* amorphous SiO2 with 4.1 OH per nm², carrying the product of O-H* + RuCpEt(CO)2 → O-Ru(C5H5)(CO)2* + C2H6, reaction Ru(C5H5)(CO)2* + H2 → RuH(C5H5)(CO)2* + H* (with that H on an atom that held the fragment, and then RuC7H6O2 leaves to the gas), 1.45 nm² cell, gas at 10 Pa: transition-state theory on r²SCAN+rVV10 (remark: not checked against measurements; one patch of a glass that a learned potential made; the precursor's own reaction is doubtful; the slab has a lower form) kB T² d ln k/dT for the reaction from the adsorbed state at 250 °C 1.15 eV, lg(A/s⁻¹) for the forward reaction of the adsorbed reactant, T = 250 °C 12.0, log k (base 10, k in s⁻¹) for the surface reaction from the adsorbed state at 250 °C 0.9, decadic logarithm of the reverse reaction rate constant, k in s⁻¹, at 250 °C -1.4, Arrhenius activation energy of the gaseous product's desorption step, 250 °C 0.80 eV, log10 of the prefactor of desorption of the gaseous product in s⁻¹ at 250 °C 18.5
* β-Si3N4(0001) surface terminated with 6.0 OH nm⁻² and 6.0 NH nm⁻², reaction O-H* + Hf(OiPr)4 → O-Hf(OiPr)3* + iPrOH (Hf(OiPr)4 = tetraisopropoxohafnium), 1.50 nm² cell, gas at 10 Pa: transition-state theory on optB88-vdW//r²SCAN+rVV10 (remark: r2SCAN+rVV10 missed its lab check on sticking probabilities; the slab has a lower form) kB T² d ln k/dT for the reaction from the adsorbed state at 250 °C 0.32 eV, log k (base 10, k in s⁻¹) for the surface reaction from the adsorbed state at 250 °C 9.7, decadic logarithm of the reverse reaction rate constant, k in s⁻¹, at 250 °C 10.5, base-10 logarithm of the reactive sticking coefficient, 250 °C 0.0
* amorphous Al2O3 with 7.2 OH per 100 Å² of surface, reaction O-H* + MoCl5 → O-MoCl4* + HCl at a full inhibitor layer of acetylacetone (enol) (bound by Hacac + OH* → C5H7O2* + H2O; 3.6 per nm²), 1.11 nm² cell, gas at 10 Pa: transition-state theory on r²SCAN+rVV10 (remark: not checked against measurements; a surface atom is drawn up, over an unknown barrier; an unconfirmed saddle; one patch of a glass that a learned potential made; the adsorbed precursor is ionized, so this holds only at about one per cell; the slab has a lower form; with estimated vibrations) kB T² d ln k/dT for the reaction from the adsorbed state at 400 °C 1.93 eV, lg(A/s⁻¹) for the forward reaction of the adsorbed reactant, T = 400 °C 10.3, log k (base 10, k in s⁻¹) for the surface reaction from the adsorbed state at 400 °C -4.1